Crystal  Case  Functional  Remark  Result
HF2⁻ attack on GeH3-OH in aqueous solution with Ge–O bond cleavage  3 additional explicit H₂O, etchant at 1 mol L⁻¹, associative reaction path  ωB97M-V/C-PCM//B3LYP-D4  this method missed its lab check; no saddle was found, so a constrained structure stands in for it  Gibbs free energy difference ΔG at 25 °C of transition state 1 (Ge-F formation accompanied by H transfer) with respect to the sum of the isolated reactants 64.6 kJ/mol; Gibbs free energy of TS2 (Ge–O bond cleavage) relative to the separated reactants at 25 °C 39.3 kJ/mol
Si-O bond breaking by F⁻(aq) in SiO2 modeled as a SiF3-OSiH3 cluster  3 additional explicit H₂O, etchant at 1 mol L⁻¹, associative reaction path  ωB97M-V/SMD//B3LYP-D4  this method missed its lab check; no saddle was found, so a constrained structure stands in for it; in ωB97M-V/SMD it lies below a neighboring minimum, so is no barrier from that side  G(TS1) − G(separated reactants) for Si–F formation at 25 °C 27.0 kJ/mol
Si-O bond breaking by F⁻(aq) in SiO2 modeled as a SiF3-OSi(OH)3 cluster  3 additional explicit H₂O, etchant at 1 mol L⁻¹, associative reaction path  PBE0-D3(BJ)/SMD//B3LYP-D4  this method missed its lab check; no saddle was found, so a constrained structure stands in for it; in ωB97M-V/SMD it lies below a neighboring minimum, so is no barrier from that side  G(TS1) − G(separated reactants) for Si–F formation at 25 °C 4.9 kJ/mol
aqueous Si-O scission with HF2⁻ as the etching species (Si(OSiH3)F2-OSiH3 cluster for SiO2)  3 additional explicit H₂O, etchant at 1 mol L⁻¹, associative reaction path  DLPNO-CCSD(T)/CBS//B3LYP-D4 plus ωB97M-V/SMD solvation  this method missed its lab check; in ωB97M-V/SMD it lies below a neighboring minimum, so is no barrier from that side  G(TS1) − G(separated reactants) for Si–F formation at 25 °C 29.2 kJ/mol
aqueous In-Sb scission with OH⁻ as the etching species (In(OH)2(H2O)-SbH2 cluster for InSb)  hydrolytic pathway, 1 M etchant, 3 added explicit waters  ωB97M-V/C-PCM//B3LYP-D4  this method missed its lab check; no saddle was found, so a constrained structure stands in for it; includes the metal's uptake of water; the metal may hold too few waters  free energy of TS1 (forming In-O, breaking In-Sb) relative to isolated reactants at 25 °C 40.4 kJ/mol
aqueous oxidation of the Si-H bond of Si(OSiH3)(SiH3)(OH)-H (a cluster model of silicon with oxygen) by H2O2  stepwise oxidative pathway, 1 M etchant, 3 added explicit waters  PBE0-D3(BJ)/SMD//B3LYP-D4  this method missed its lab check; in ωB97M-V/SMD it lies below a neighboring minimum, so is no barrier from that side  Gibbs free energy difference ΔG at 25 °C of transition state 1 (Si-O formation accompanied by H transfer) with respect to the sum of the isolated reactants 54.3 kJ/mol
the aqueous cleavage of the Ge-H bond of Ge(GeH3)2(OH)-H (a cluster model of germanium) by HF2⁻  3 further explicit waters, etchant at 1 mol/L, associative path  PBE0-D3(BJ)/SMD//B3LYP-D4  this method missed its lab check; no saddle was found, so a constrained structure stands in for it  G(TS1) − G(separated reactants) for Ge–F formation at 25 °C 60.7 kJ/mol
the aqueous cleavage of the Si-N bond of SiF3-NHSiH3 (a cluster model of silicon nitride) by H3PO4 with H3O⁺  3 further explicit waters, etchant at 1 mol/L, its parts already together, associative path  r²SCAN-D4/SMD//B3LYP-D4  this method missed its lab check; in ωB97M-V/SMD it lies below a neighboring minimum, so is no barrier from that side  G(TS1) − G(separated reactants) for Si–O formation at 25 °C 26.1 kJ/mol
the aqueous cleavage of the Ge-Ge bond of Ge(GeH3)3-GeH3 (a cluster model of germanium) by water  3 further explicit waters, in pure water, direct path with no adduct  ωB97M-V/C-PCM//B3LYP-D4  this method missed its lab check; no saddle was found, so a constrained structure stands in for it  G(TS1) − G(separated reactants) for Ge–O formation, Ge–Ge cleavage and H transfer at 25 °C 217.4 kJ/mol
the aqueous cleavage of the Si-O bond of SiF3-OSi(NH2)3 (a cluster model of silicon oxynitride) by F⁻  3 further explicit waters, etchant at 1 mol/L, associative path  ωB97M-V/C-PCM//B3LYP-D4  this method missed its lab check; no saddle was found, so a constrained structure stands in for it; in ωB97M-V/SMD it lies below a neighboring minimum, so is no barrier from that side  G(TS1) − G(separated reactants) for Si–F formation at 25 °C 42.4 kJ/mol
the aqueous cleavage of the Ge-H bond of GeH(GeH3)2-H (a cluster model of germanium) by OH⁻  4 further explicit waters, etchant at 1 mol/L, direct path with no adduct  ωB97M-V/C-PCM//B3LYP-D4  this method missed its lab check; no saddle was found, so a constrained structure stands in for it  free energy of TS1 (forming Ge-O, breaking Ge-H) relative to isolated reactants at 25 °C 125.2 kJ/mol
acid hydrolysis of the Si–O bond in the low-k organosilicate cluster model Si(CH3)2(OH)-OSi(OH)3 by aqueous H3O⁺  3 additional explicit H₂O, etchant at 1 mol L⁻¹, associative reaction path  ωB97M-V/SMD//B3LYP-D4  this method missed its lab check; in ωB97M-V/SMD it lies below a neighboring minimum, so is no barrier from that side; probably too high, as the hydronium must stay beside the bond  Gibbs free energy difference ΔG at 25 °C of transition state 1 (Si-O formation accompanied by H transfer) with respect to the sum of the isolated reactants 83.7 kJ/mol